DFT results

* Al3 Rh1 in P6<sub>3</sub>/mmc, hexagonal: PET-MAD-S 1.6 (machine-learned potential) lowest optical phonon at the zone centre (negative if imaginary) 88.97 cm⁻¹